Simulation summary

Task: estimate the PBEsol with Hubbard-I f levels result for cubic Cs2 Eu1 F6 Na1 (space group Fm-3m).
Answer: calculated band gap in the Hubbard-I approximation (zero or set by a 4f level) 4.8 eV

Q: What does PBEsol with Hubbard-I f levels give for rhombohedral Eu1 Rb1 S2 (space group R-3m)?
A: The calculated band gap in the Hubbard-I approximation (zero or set by a 4f level) is 1.5 eV.